Calculated properties

Crystal	Symmetry	Functional	Result
AuC2PTa4	P-6m2	r2SCAN	(ρλ)_max (worst transport axis) 23.2 ×10⁻¹⁶ Ω m²
Ag2Au3F6	R-3c	r2SCAN	(ρλ)_max (worst transport axis) 39.2 ×10⁻¹⁶ Ω m²
Fe5Pt	Cmmm	r2SCAN	(ρλ)_max (worst transport axis) 11.3 ×10⁻¹⁶ Ω m²; degree of spin polarization of the current 60 %
FePd6Rh	P4/mmm	r2SCAN	(ρλ)_max (worst transport axis) 10.5 ×10⁻¹⁶ Ω m²; degree of spin polarization of the current 35 %
Ag3Au2Mg4	C2/m	r2SCAN	(ρλ)_max (worst transport axis) 12.0 ×10⁻¹⁶ Ω m²
AlCu3La4	Pmm2	r2SCAN	(ρλ)_max (worst transport axis) 87.0 ×10⁻¹⁶ Ω m²
Cu6P5Sr3	Pmmn	r2SCAN	(ρλ)_max (worst transport axis) 65.1 ×10⁻¹⁶ Ω m²
Fe3Pd2Pt	Cmmm	r2SCAN	(ρλ)_max (worst transport axis) 9.22 ×10⁻¹⁶ Ω m²; degree of spin polarization of the current 41 %
CrFe	P4/nmm	r2SCAN	(ρλ)_max (worst transport axis) 18.4 ×10⁻¹⁶ Ω m²; degree of spin polarization of the current -17 %
Sc3MnGa2	Cmmm	r2SCAN	(ρλ)_max (worst transport axis) 15.4 ×10⁻¹⁶ Ω m²; degree of spin polarization of the current 34 %
HgIn2F2	I4/mmm	r2SCAN	(ρλ)_max (worst transport axis) 114 ×10⁻¹⁶ Ω m²
HfNiPd2	P4/mmm	r2SCAN	(ρλ)_max (worst transport axis) 54.0 ×10⁻¹⁶ Ω m²
Rh6TaTi5	Immm	r2SCAN	(ρλ)_max (worst transport axis) 26.7 ×10⁻¹⁶ Ω m²
AgLaNiSn2	P4/nmm	r2SCAN	(ρλ)_max (worst transport axis) 28.5 ×10⁻¹⁶ Ω m²
Au6CaMg	P4/mmm	r2SCAN	(ρλ)_max (worst transport axis) 10.5 ×10⁻¹⁶ Ω m²
In7Ga4	P-6m2	r2SCAN	(ρλ)_max (worst transport axis) 13.9 ×10⁻¹⁶ Ω m²
Y3MgIr3Zn2	Amm2	r2SCAN	(ρλ)_max (worst transport axis) 24.0 ×10⁻¹⁶ Ω m²
P2PtSr	Cmcm	r2SCAN	(ρλ)_max (worst transport axis) 60.9 ×10⁻¹⁶ Ω m²
AlCa2Si3	Imm2	r2SCAN	(ρλ)_max (worst transport axis) 32.3 ×10⁻¹⁶ Ω m²
VMoN2	P63/mmc	r2SCAN	(ρλ)_max (worst transport axis) 17.9 ×10⁻¹⁶ Ω m²
Ge2HfZn	P4/nmm	r2SCAN	(ρλ)_max (worst transport axis) 87.8 ×10⁻¹⁶ Ω m²
Ba2PdPt4Sn3	P-4m2	r2SCAN	(ρλ)_max (worst transport axis) 35.2 ×10⁻¹⁶ Ω m²
InMg	R-3m	r2SCAN	(ρλ)_max (worst transport axis) 11.4 ×10⁻¹⁶ Ω m²
AgGaAl14	Amm2	r2SCAN	(ρλ)_max (worst transport axis) 8.65 ×10⁻¹⁶ Ω m²
AgCaO2	Cmme	r2SCAN	(ρλ)_max (worst transport axis) 121 ×10⁻¹⁶ Ω m²
Co2TaAl	P4/mmm	r2SCAN	(ρλ)_max (worst transport axis) 20.6 ×10⁻¹⁶ Ω m²; degree of spin polarization of the current 64 %
B6Nb2V3	Cmmm	r2SCAN	(ρλ)_max (worst transport axis) 16.9 ×10⁻¹⁶ Ω m²
CCrInMn	P-3m1	r2SCAN	(ρλ)_max (worst transport axis) 229 ×10⁻¹⁶ Ω m²
CuSnTi	I4/mmm	r2SCAN	(ρλ)_max (worst transport axis) 30.4 ×10⁻¹⁶ Ω m²
ZrPt7Ge2	I4/mmm	r2SCAN	(ρλ)_max (worst transport axis) 22.2 ×10⁻¹⁶ Ω m²
AuC2GeTi4	P-6m2	r2SCAN	(ρλ)_max (worst transport axis) 20.6 ×10⁻¹⁶ Ω m²
Cu4LaNi2	I4/mmm	r2SCAN	(ρλ)_max (worst transport axis) 20.8 ×10⁻¹⁶ Ω m²